First-principles data

L21 Co2GaNb
functional: PBEsol+DMFT at 600 K with a fixed double counting, paramagnetic
DMFT spectral gap in the paramagnetic state: 0.0 eV
mass renormalisation factor within DMFT: 2.03
DMFT Sommerfeld coefficient per mole of formula units: 28.2 mJ/(mol K²)
equal-time local moment from DMFT: 1.692 μ_B
long-time μ_loc (DMFT): 0.56 μ_B

IrNi8 (space group I4/mmm, No. 139)
functional: PBEsol+DMFT at 600 K with a fixed double counting, paramagnetic
DMFT spectral gap in the paramagnetic state: 0.0 eV
mass renormalisation factor within DMFT: 1.74
DMFT Sommerfeld coefficient per mole of formula units: 100.3 mJ/(mol K²)
largest single-axis instantaneous local moment from dynamical mean-field theory: 1.05 μ_B
largest long-lived local moment along one axis in paramagnetic DMFT: 0.27 μ_B

NbTi2Zn (space group F-43m, No. 216), double counting: fixed, bands: pbesol, kelvin: 600
functional: PBEsol+DMFT at 600 K with a fixed double counting, paramagnetic
DMFT spectral gap in the paramagnetic state: 0.0 eV
mass renormalisation factor within DMFT: 1.36
DMFT Sommerfeld coefficient per mole of formula units: 21.5 mJ/(mol K²)
largest long-lived local moment along one axis in paramagnetic DMFT: 0.61 μ_B
largest single-axis instantaneous local moment from dynamical mean-field theory: 1.80 μ_B

Ni7As (space group Fm-3m), double counting: fixed, bands: r2scan, kelvin: 600
functional: r²SCAN+DMFT at 600 K with a fixed double counting, paramagnetic
DMFT spectral gap in the paramagnetic state: 0.0 eV

C15b Ni5Zr
functional: r²SCAN+DMFT at 600 K with a fixed double counting, paramagnetic
DMFT spectral gap in the paramagnetic state: 0.0 eV
largest single-axis instantaneous local moment from dynamical mean-field theory: 1.01 μ_B
largest long-lived local moment along one axis in paramagnetic DMFT: 0.31 μ_B
experiment: band gap 0 eV (AuBe5 type, a metal, no gap)

NiRu6Ta5 (space group Immm, No. 71)
functional: PBEsol+DMFT at 600 K with a fixed double counting, paramagnetic
DMFT spectral gap in the paramagnetic state: 0.0 eV
mass renormalisation factor within DMFT: 1.11
DMFT Sommerfeld coefficient per mole of formula units: 18.0 mJ/(mol K²)
equal-time local moment from DMFT: 1.493 μ_B
long-time μ_loc (DMFT): 0.08 μ_B

B2 CoFe, double counting: fixed, kelvin: 600
functional: r²SCAN+DMFT at 600 K with a fixed double counting, paramagnetic
DMFT spectral gap in the paramagnetic state: 0.0 eV
largest long-lived local moment along one axis in paramagnetic DMFT: 2.37 μ_B
largest single-axis instantaneous local moment from dynamical mean-field theory: 2.65 μ_B
experiment: CoFe (phase not stated): band gap 0 eV (metallic, no gap)

AlCo3Mn2 (space group P-3m1, No. 164), double counting: fixed, bands: r2scan, kelvin: 600
functional: r²SCAN+DMFT at 600 K with a fixed double counting, paramagnetic
DMFT spectral gap in the paramagnetic state: 0.0 eV
largest long-lived local moment along one axis in paramagnetic DMFT: 3.16 μ_B
largest single-axis instantaneous local moment from dynamical mean-field theory: 3.41 μ_B

Cs2V4O9 (space group I-42d), u: 7.8, double counting: following, bands: r2scan, kelvin: 600
functional: r²SCAN+DMFT at 600 K with U = 7.8 eV, paramagnetic
DMFT spectral gap in the paramagnetic state: 1.4 eV
largest long-lived local moment along one axis in paramagnetic DMFT: 0.99 μ_B
largest single-axis instantaneous local moment from dynamical mean-field theory: 1.58 μ_B

FeGe2Mn3 (space group Ibam, No. 72)
functional: r²SCAN+DMFT at 600 K with a fixed double counting, paramagnetic
DMFT spectral gap in the paramagnetic state: 0.0 eV
equal-time local moment from DMFT: 3.53 μ_B
long-time μ_loc (DMFT): 3.32 μ_B

SmTiGe (space group I4/mmm)
functional: r²SCAN+DMFT at 600 K with a fixed double counting, paramagnetic
remark: 4f levels left out; 4f moments left out
DMFT spectral gap in the paramagnetic state: 0.0 eV
mass renormalisation factor within DMFT: 1.25
equal-time local moment from DMFT: 1.633 μ_B
long-time μ_loc (DMFT): 0.47 μ_B

B6Mn5 (space group Cmmm, No. 65), u: 5.0, double counting: fixed, bands: r2scan, kelvin: 600
functional: r²SCAN+DMFT at 600 K with U = 5 eV and a fixed double counting, paramagnetic
DMFT spectral gap in the paramagnetic state: 0.0 eV
largest long-lived local moment along one axis in paramagnetic DMFT: 1.23 μ_B